According to r²SCAN, Ba5Pd3 in C2/m has a number of electrons in occupied 5p states per Ba atom of 6.0, a barycentre of the filled part of the Ba 5p band referenced to the Fermi energy of -14.26 eV, a number of electrons in occupied 4d states per Pd atom of 9.7 and a barycentre of the filled part of the Pd 4d band referenced to the Fermi energy of -2.66 eV.
At the r²SCAN level, LaMg6Ga2 in P4/mmm shows a number of electrons in occupied 4p states per Ga atom of 3.0 and a barycentre of the filled part of the Ga 4p band referenced to the Fermi energy of -2.09 eV.
According to r²SCAN, CaAgAu2Ga2 in P-3m1 has a number of electrons in occupied 4d states per Ag atom of 9.8, a barycentre of the filled part of the Ag 4d band referenced to the Fermi energy of -5.05 eV, a number of electrons in occupied 5d states per Au atom of 9.6, a barycentre of the filled part of the Au 5d band referenced to the Fermi energy of -5.13 eV, a number of electrons in occupied 4s states per Ga atom of 1.5 and a barycentre of the filled part of the Ga 4s band referenced to the Fermi energy of -6.44 eV.
At the r²SCAN+rVV10 level, RbLi₂NbS₄ in I4̄2m, no. 121 shows a number of electrons in occupied 4p states per Rb atom of 6.0, an occupied Rb 4p band center relative to the valence band maximum of -9.24 eV, a number of electrons in occupied 4d states per Nb atom of 3.8, a number of electrons in occupied 3p states per S atom of 4.8 and an occupied S 3p band center relative to the valence band maximum of -1.47 eV.
According to r²SCAN+rVV10, C12H12HgI2N2 in P-1 has a number of electrons in occupied 2p states per N atom of 3.5, an occupied N 2p band center relative to the valence band maximum of -4.45 eV, a number of electrons in occupied 1s states per H atom of 0.7, an occupied H 1s band center relative to the valence band maximum of -5.53 eV, a number of electrons in occupied 5d states per Hg atom of 10 and an occupied Hg 5d band center relative to the valence band maximum of -5.69 eV.
At the r²SCAN level, LaCu₃In₂ in Cmmm, no. 65 shows a number of electrons in occupied 5d states per La atom of 2.3, a barycentre of the filled part of the La 5d band referenced to the Fermi energy of -2.05 eV, a number of electrons in occupied 4f states per La atom of 0.1, a barycentre of the filled part of the La 4f band referenced to the Fermi energy of -1.61 eV, a number of electrons in occupied 3d states per Cu atom of 9.7 and a barycentre of the filled part of the Cu 3d band referenced to the Fermi energy of -2.99 eV.
According to r²SCAN, Fe₃Sn₂Ge in P6/mmm, no. 191 has a number of electrons in occupied 3d states per Fe atom of 6.8, a barycentre of the filled part of the Fe 3d band referenced to the Fermi energy of -2.87 eV, a number of electrons in occupied 5s states per Sn atom of 1.4, a barycentre of the filled part of the Sn 5s band referenced to the Fermi energy of -8.23 eV, a number of electrons in occupied 5p states per Sn atom of 2.8 and a barycentre of the filled part of the Sn 5p band referenced to the Fermi energy of -4.01 eV.
According to r²SCAN, TiPt5Ga in P4/mmm has a number of electrons in occupied 3d states per Ti atom of 2.7, a barycentre of the filled part of the Ti 3d band referenced to the Fermi energy of -2.93 eV, a number of electrons in occupied 5d states per Pt atom of 9.0, a barycentre of the filled part of the Pt 5d band referenced to the Fermi energy of -3.41 eV, a number of electrons in occupied 4s states per Ga atom of 1.2 and a barycentre of the filled part of the Ga 4s band referenced to the Fermi energy of -7.37 eV.
At the r²SCAN level, V₃Cr₃B₄ in Amm2, no. 38 shows a number of electrons in occupied 3d states per V atom of 3.9, a barycentre of the filled part of the V 3d band referenced to the Fermi energy of -2.58 eV, a number of electrons in occupied 3d states per Cr atom of 5.2, a barycentre of the filled part of the Cr 3d band referenced to the Fermi energy of -2.81 eV, a number of electrons in occupied 2p states per B atom of 2.6 and a barycentre of the filled part of the B 2p band referenced to the Fermi energy of -4.50 eV.
According to r²SCAN, Sr2In3Ga5 in P-4m2 has a number of electrons in occupied 4p states per Ga atom of 2.2 and a barycentre of the filled part of the Ga 4p band referenced to the Fermi energy of -3.33 eV.
According to r²SCAN, YFeGa₅ in P4/mmm, no. 123 has a number of electrons in occupied 4d states per Y atom of 2.5, a barycentre of the filled part of the Y 4d band referenced to the Fermi energy of -2.85 eV, a number of electrons in occupied 3d states per Fe atom of 6.9, a barycentre of the filled part of the Fe 3d band referenced to the Fermi energy of -2.38 eV, a number of electrons in occupied 4s states per Ga atom of 1.1 and a barycentre of the filled part of the Ga 4s band referenced to the Fermi energy of -6.50 eV.
At the r²SCAN level, Y₆Cu₈P₈O₃ in C222, no. 21 shows a number of electrons in occupied 4d states per Y atom of 1.8, a barycentre of the filled part of the Y 4d band referenced to the Fermi energy of -4.05 eV, a number of electrons in occupied 3d states per Cu atom of 9.7, a barycentre of the filled part of the Cu 3d band referenced to the Fermi energy of -3.90 eV, a number of electrons in occupied 3p states per P atom of 4.0 and a barycentre of the filled part of the P 3p band referenced to the Fermi energy of -4.35 eV.
At the r²SCAN+rVV10 level, Na₂Tl₃GaI₆ in C2/m, no. 12 shows a number of electrons in occupied 6s states per Tl atom of 2.0, an occupied Tl 6s band center relative to the valence band maximum of -4.51 eV, a number of electrons in occupied 6p states per Tl atom of 0.9, a number of electrons in occupied 4s states per Ga atom of 2.0, an occupied Ga 4s band center relative to the valence band maximum of -3.48 eV and a number of electrons in occupied 4p states per Ga atom of 1.1.
At the r²SCAN+rVV10 level, HfCl₃ in P6₃/mcm, no. 193 shows a number of electrons in occupied 5d states per Hf atom of 2.4, a barycentre of the filled part of the Hf 5d band referenced to the Fermi energy of -5.17 eV, a number of electrons in occupied 3p states per Cl atom of 5.3 and a barycentre of the filled part of the Cl 3p band referenced to the Fermi energy of -6.20 eV.
According to r²SCAN, Sr₈AgZn₂ in C2/m, no. 12 has a number of electrons in occupied 4d states per Ag atom of 9.9, a barycentre of the filled part of the Ag 4d band referenced to the Fermi energy of -4.72 eV, a number of electrons in occupied 3d states per Zn atom of 10 and a barycentre of the filled part of the Zn 3d band referenced to the Fermi energy of -7.11 eV.
According to r²SCAN, Cu2AgAu2Zn2 in C2/m has a number of electrons in occupied 3d states per Zn atom of 10 and a barycentre of the filled part of the Zn 3d band referenced to the Fermi energy of -7.72 eV.
According to r²SCAN, TaNb₆Sb in Pm3̄, no. 200 has a number of electrons in occupied 5d states per Ta atom of 3.8, a barycentre of the filled part of the Ta 5d band referenced to the Fermi energy of -1.97 eV, a number of electrons in occupied 4d states per Nb atom of 4.3, a barycentre of the filled part of the Nb 4d band referenced to the Fermi energy of -1.92 eV, a number of electrons in occupied 5s states per Sb atom of 1.4 and a barycentre of the filled part of the Sb 5s band referenced to the Fermi energy of -10.77 eV.
At the r²SCAN+rVV10 level, CuSn₃As₄ in Pmn2₁, no. 31 shows a number of electrons in occupied 3d states per Cu atom of 9.7, a barycentre of the filled part of the Cu 3d band referenced to the Fermi energy of -3.33 eV, a number of electrons in occupied 5s states per Sn atom of 1.4, a barycentre of the filled part of the Sn 5s band referenced to the Fermi energy of -8.37 eV, a number of electrons in occupied 5p states per Sn atom of 2.2 and a number of electrons in occupied 4s states per As atom of 1.7.
According to r²SCAN, NiZnGa2 in Cmcm has a number of electrons in occupied 4p states per Ga atom of 2.5 and a barycentre of the filled part of the Ga 4p band referenced to the Fermi energy of -4.26 eV.
At the r²SCAN level, ThCu₂Ge₂ in I4/mmm, no. 139 shows a number of electrons in occupied 4s states per Ge atom of 1.3, a barycentre of the filled part of the Ge 4s band referenced to the Fermi energy of -9.61 eV, a number of electrons in occupied 4p states per Ge atom of 3.1 and a barycentre of the filled part of the Ge 4p band referenced to the Fermi energy of -3.83 eV.
According to r²SCAN, GdNiGeSi in Cmcm, no. 63 has a number of electrons in occupied 4s states per Ge atom of 1.3, a barycentre of the filled part of the Ge 4s band referenced to the Fermi energy of -9.21 eV, a number of electrons in occupied 4p states per Ge atom of 2.9, a barycentre of the filled part of the Ge 4p band referenced to the Fermi energy of -3.37 eV, a number of electrons in occupied 3p states per Si atom of 2.9 and a barycentre of the filled part of the Si 3p band referenced to the Fermi energy of -3.95 eV.
At the r²SCAN level, CuAu-type CuInS₂ shows a number of electrons in occupied 3d states per Cu atom of 9.8, an occupied Cu 3d band center relative to the valence band maximum of -1.71 eV, a number of electrons in occupied 5s states per In atom of 1.0, an occupied In 5s band center relative to the valence band maximum of -7.21 eV, a number of electrons in occupied 5p states per In atom of 1.5 and a number of electrons in occupied 3p states per S atom of 4.8.
According to r²SCAN, Pd₃Pt₂Cu₄ in C2/m, no. 12 has a number of electrons in occupied 4d states per Pd atom of 9.4, a barycentre of the filled part of the Pd 4d band referenced to the Fermi energy of -2.72 eV, a number of electrons in occupied 5d states per Pt atom of 9.2, a barycentre of the filled part of the Pt 5d band referenced to the Fermi energy of -2.86 eV, a number of electrons in occupied 3d states per Cu atom of 9.7 and a barycentre of the filled part of the Cu 3d band referenced to the Fermi energy of -2.19 eV.
According to r²SCAN+rVV10, CaHfBr₆ in P3̄1m, no. 162 has a number of electrons in occupied 5d states per Hf atom of 2.5, a number of electrons in occupied 4p states per Br atom of 5.4 and an occupied Br 4p band center relative to the valence band maximum of -1.58 eV.